## a-InGaZnO (In:Ga:Zn = 10:1:1), In atom (bonded to 5 O at 2.03 to 2.19 Å), defect-free, melt-quenched sample 2
r2SCAN with semicore states results
remark: such values missed their lab check, which had only other elements; a learned potential made the glass
¹¹⁵In quadrupolar coupling constant C_Q: 409 MHz

## reaction C₂H₄* + O* → CH₂CH* + OH* on the Mo(321) surface
harmonic transition-state theory on optB88-vdW//rev-vdW-DF2 results
remark: the same calculation in rev-vdW-DF2 missed its lab check on barriers
base-10 logarithm of the per-site forward rate constant in s⁻¹ at 200 °C and unit coverages: 0.0
base-10 logarithm of the per-site forward rate constant in s⁻¹ at 300 °C and unit coverages: 2.3
base-10 logarithm of the per-site forward rate constant in s⁻¹ at 400 °C and unit coverages: 3.9
log10 of the backward rate constant in site⁻¹ s⁻¹ at 300 °C and unit coverages: 4.3

## oxygen-deficient ZrO₂ in the antipolar Pbca phase, with 4.69% of oxygen sites empty and no charge compensation, Zr₃₂O₆₁ supercell, zero stress
r2SCAN results
remark: not checked against measurements
shortest edge length of the pseudo-cubic unit cell: 5.048 angstrom
second-longest pseudocubic lattice parameter: 5.070 angstrom
maximum pseudocubic lattice parameter: 5.270 angstrom

## [Cu(C₃H₃N₂)₂]− in water, linear, singlet, ligand bound by 2 ring N; ligand, in any protonation state: imidazole
B3LYP-D4/C-PCM with 12 explicit outer waters results
average Cu–N(ring) bond length: 1.881 angstrom
number of solute–H···OH₂ hydrogen bonds to the outer waters: 0.00
number of H-bonds accepted from outer-shell waters: 3

## phosphorus–potassium neutral-atom pair in isolation, for the lowest-energy unrestricted determinant found
scalar-relativistic r2SCAN results
spin-squared expectation value ⟨S²⟩ at 1.6 Å: 0.00
spin-squared expectation value ⟨S²⟩ at 1.8 Å: 0.00
spin-squared expectation value ⟨S²⟩ at 2 Å: 0.00
spin-squared expectation value ⟨S²⟩ at 2.2 Å: 2.01
spin-squared expectation value ⟨S²⟩ at 2.4 Å: 2.01
spin-squared expectation value ⟨S²⟩ at 2.6 Å: 2.01

## the reaction NH3* + Cl* → NH2* + HCl* on Ni-terminated δ-Ni2Si(100) (axes b < a < c)
r2SCAN+rVV10//rev-vdW-DF2 results
remark: the same calculation in rev-vdW-DF2 missed its lab check
barrier height from the separately adsorbed reactants: 1.43 eV

## ZrN (space group Fm-3m), randomly placed Zr vacancies, 5.8 per 100 lattice sites, or 12% of the Zr sites, atoms at rest, averaged over directions
LDA + Kubo-Greenwood on PBEsol geometries results
remark: not checked against measurements
electrical resistivity in the T → 0 limit: 63.4 micro-ohm cm
ratio of residual resistivity ρ_0 to defect content: 11 μΩ cm per % of sites

## InGaZnO₄ quenched into the amorphous state at 3 K ps⁻¹, O atom (bonded to 1 Ga and 3 Zn; 2.63 Å from the defect) at interstitial H (charge -1; as H on metal; nearest metals Ga at 1.6 Å, Zn at 2.0 Å, Ga at 2.7 Å, Ga at 2.8 Å and Zn at 3.0 Å)
r2SCAN results
remark: such values missed their lab check; a learned potential made the glass; usually not the lowest form at this charge
C_Q(¹⁷O): 2.64 MHz
EFG asymmetry parameter η: 0.68

## monoclinic HfO2(010) between Mo(110) electrodes, model's only Mo atom bonded to eight Mo, one Hf and one O in the electrode in a stack
PBEsol on r2SCAN geometries results
remark: atoms' shifts narrowly missed their lab check; one small model of the interface
initial-state Mo 3d core-level shift relative to the average line inside the electrode: -0.01 eV

## atomic F adsorbed on a free monolayer of MoS2, with one top S in 16 missing, adsorbate density 0.72 nm^-2
ωB97M-V//r2SCAN+rVV10 results
remark: not checked against measurements
adsorption energy E_ads (negative = exothermic): -4.75 eV
E_ads (vs. ½ F₂): -3.93 eV

## Cu(111) (clean surface), reaction imidazole → C3H3N2* + H* (by C-H scission), 0.88 nm² periodic slab model
optB88-vdW//r2SCAN+rVV10 results
remark: r2SCAN+rVV10 missed its lab check on barriers
transition-state energy relative to the adsorbed state: 1.29 eV
apparent barrier (transition state vs. separated reactants): 0.42 eV

## a-SiO₂, reaction Si-O + CH3OH → Si-OCH3 + H-O of one molecule with one Si-O bond, one representative site, d(Si–O) = 1.62 Å, ∠Si–O–Si = 142°, attacked Si bound to 4 O, leaving O to 2 Si
rev-vdW-DF2 on r2SCAN+rVV10 geometries results
remark: the same calculation in r2SCAN+rVV10 missed its lab check on reaction energies; a learned potential made the glass
overall reaction energy from the free gas molecule and guest-free glass to the product (negative if downhill): 0.48 eV